Calculated properties

Within PBEsol+DMFT, Nb4O5 (P42/nmc) is found to have a largest persistent d-electron local moment in the paramagnet of 0.071 Bohr magnetons and a largest instantaneous d-shell magnetic moment of 1.576 Bohr magnetons. Within PBEsol+DMFT, Sb substituting for S (site 2 of 4) in Ta2WMoS8 (P-6m2) (12.5% Sb) is found to have a largest persistent d-electron local moment in the paramagnet of 0.030 Bohr magnetons and a largest instantaneous d-shell magnetic moment of 1.740 Bohr magnetons. Within PBEsol+DMFT, the S<sub>Cl</sub> defect in Rb<sub>2</sub>NbCl<sub>6</sub> (Fm-3m) (1 out of 24) is found to have a largest persistent d-electron local moment in the paramagnet of 0.919 Bohr magnetons and a largest instantaneous d-shell magnetic moment of 1.601 Bohr magnetons. The Ag<sub>Ni</sub> defect (site 2 of 2) in MnNi<sub>6</sub>Sb (P-6m2) (1 out of 18) was studied in PBEsol+DMFT (remark: not the ground state), where its largest persistent d-electron local moment in the paramagnet equals 3.705 Bohr magnetons and its largest instantaneous d-shell magnetic moment equals 3.828 Bohr magnetons. Within PBEsol+DMFT, the Li<sub>Si</sub> defect in C40 chromium disilicide (P6<sub>2</sub>22) (1 out of 18) is found to have a largest persistent d-electron local moment in the paramagnet of 0.341 Bohr magnetons and a largest instantaneous d-shell magnetic moment of 1.877 Bohr magnetons. The (001) face of scheelite lutetium orthoniobate (I4<sub>1</sub>/a) (10.7 Å thick film) was studied in PBEsol+DMFT, where its largest persistent d-electron local moment in the paramagnet equals 0.000 Bohr magnetons and its largest instantaneous d-shell magnetic moment equals 1.395 Bohr magnetons. Within PBEsol+DMFT, Sr substituting for Ba in Ba4Fe3PbO12 (Im-3m) (1 in 8) is found to have a largest persistent d-electron local moment in the paramagnet of 3.795 Bohr magnetons and a largest instantaneous d-shell magnetic moment of 3.951 Bohr magnetons. Pt substituting for Pd in CaPd2NiGa4 (R-3m) (1 in 8) was studied in PBEsol+DMFT, where its largest persistent d-electron local moment in the paramagnet equals 0.056 Bohr magnetons and its largest instantaneous d-shell magnetic moment equals 0.960 Bohr magnetons. Within PBEsol+DMFT, PdNi<sub>3</sub>GeSi<sub>3</sub> (Pm) is found to have a largest persistent d-electron local moment in the paramagnet of 0.036 Bohr magnetons and a largest instantaneous d-shell magnetic moment of 0.981 Bohr magnetons. ZrV<sub>2</sub>SnSe<sub>8</sub> (C2) was studied in PBEsol+DMFT, where its largest persistent d-electron local moment in the paramagnet equals 1.140 Bohr magnetons, its largest instantaneous d-shell magnetic moment equals 2.043 Bohr magnetons and its quasiparticle mass enhancement 1/Z equals 1.765. W<sub>3</sub>VS<sub>7</sub>Se (Pm) was studied in PBEsol+DMFT, where its largest persistent d-electron local moment in the paramagnet equals 0.280 Bohr magnetons and its largest instantaneous d-shell magnetic moment equals 1.800 Bohr magnetons. The Ag<sub>Pt</sub> defect (next to 4 Mn and 8 Pt) in YMnPt<sub>6</sub> (P4/mmm) (1 out of 24) was studied in PBEsol+DMFT, where its largest persistent d-electron local moment in the paramagnet equals 4.081 Bohr magnetons and its largest instantaneous d-shell magnetic moment equals 4.168 Bohr magnetons.